First-principles data

the CuAg₈ (010) surface [P-1, No. 2] (9.7 Å thick film) was studied in r²SCAN (remark: doubtful), where its density of states within about 0.2 eV of the Fermi level equals 0.305 states/eV per atom. Within SevenNet-l3i5 (machine-learned potential), Al2InGa3As2Sb4 [C2] is found to have an energy of formation of 0.02 eV per atom. A neutral vacancy on the Ag sublattice (VAg) (site 3 of 3) in Ag₅Pd₂ [C2/m, No. 12] (in the silver-rich limit, using a cell of 28 atoms) was studied in HSE06 (remark: doubtful: it includes the strain energy of another functional's geometry), where its defect formation energy equals 1.02 eV. Within rev-vdW-DF2, a neutral Ta vacancy in Ta2PdC [R-3m] (28-atom cell, from the pure elements) (remark: doubtful: it includes the strain energy of another functional's geometry) is found to have a defect formation energy of 3.33 eV. Pt₂La₂PAsO₂ [P4mm, No. 99] was studied in r²SCAN, where its lattice constant a equals 4.229 Å, its lattice constant c equals 8.229 Å, its density equals 9.091 g/cm³, its mean distance to the nearest neighbour equals 2.412 Å and its mean distance from Pt to its 4 nearest neighbours equals 2.452 Å. Within PBEsol, the PtZr₂Ge₂ (100) surface [P4/mbm, No. 127] (13.1 Å thick film) is found to have a surface energy of 1.82 J/m². The (001) surface of NaNdO2 [I41/amd] (5.3 Å film) was studied in PBEsol, where its net moment equals 0.75 μB per atom. Within HSE06+D3(BJ), a nanosheet of SbSeCl [P3m1, No. 156] (layer count 3) is found to have a theoretical band gap of 0.32 eV.